Calculated properties

monoclinic wolframite ScNbO4, (001)-plane biaxial strain: +2% by DFT (PBEsol) => V/N 11.8 Å3/atom
La3Tl2Ga intermetallic (space group P-3m1) by PET-OMat-S (machine-learned potential) => V/N 30.2 Å3/atom
LaAuZnSb2 (lanthanum gold zinc antimonide) (space group P3m1) by PET-OMat-S (machine-learned potential) => V/N 28.5 Å3/atom
RuRh2In (space group Fm-3m) by DFT (PBEsol) => V/N 15.2 Å3/atom
BaNi2P2 (space group I4/mmm) by CHGNet 0.3.0 (machine-learned potential) => V/N 18.5 Å3/atom
ordered AgSbSe1.5S1.5 (space group Cm) by DFT (PBEsol) => V/N 22.4 Å3/atom
ordered WSe0.5S0.5Te (space group P1) by r2SCAN+D3(BJ) => V/N 23.0 Å3/atom
ordered In0.75Ga0.25Sb (space group R3m) by PET-OMat-S (machine-learned potential) => V/N 35.0 Å3/atom